Simulation summary

bare Cu(100) surface, ordered monolayer of the thiol C12H26S (R-SH → RS* + ½ H2, R = dodecyl)
functional: r²SCAN+rVV10 on rev-vdW-DF2 geometries
remark: not checked against measurements; without the metal adatoms that real thiolates bind; a small difference, which magnifies errors
reaction energy per added molecule (on going from 3.94 to 4.51 per nm², negative if favourable): -2.4 eV
reaction energy per added molecule (on going from 4.51 to 5.26 per nm², negative if favourable): -2.5 eV

(31-43) TB in hcp-Ru
functional: LAK + Landauer transport
remark: the same calculation in r2SCAN missed its lab check
specific resistance: 0.604 fΩ m²
mean electron reflection probability: 49.3 %
Landauer conductance per area: 0.8166 ×10¹⁵ S/m²

S substituting for Al at the coincidence interface of Al-terminated θ-CuAl2(001) with Ti(0001), substituting on the most compressed Al site, one solute atom per 1.08 nm², matched at 3:15 surface cells, rotated by 15°, Ti strained by 0.1% and -3.6%
functional: DFT-r2SCAN
remark: not checked against measurements; an idealized interface, with no sites tried inside the Ti; the partner has distorted; a lower, rearranged form isn't counted; the host has moments that may be an artifact; the interface was relaxed in a higher electronic state
segregation energy from a substitutional site in bulk CuAl2 (negative if bound): -0.79 eV

unsupported (011) nanosheet comprising 8 cationic layers of orthorhombic Pca21-Hf0.5Zr0.5O2, polar axis [001], Hf planes alternating with Zr planes, NH-for-O substitution at a coverage of 3 per 37 Å² on each surface
functional: r²SCAN+rVV10
remark: not checked against measurements; it may have no barrier to the lower form; only metastable
effective coordination number in cation layer 7 (counted from the polarization's positive face): 6.7
effective coordination number in cation layer 8 (counted from the polarization's positive face): 5.3